First-principles data

HfRu3N4 (space group Pm-3m)
functional: LDA
electronic DOS in a window of about ±0.2 eV centered on the Fermi energy: 1.200 states/eV per atom
spin polarization P close to the Fermi level: 5.31 %
maximum site-projected spin moment: 0.303 Bohr magnetons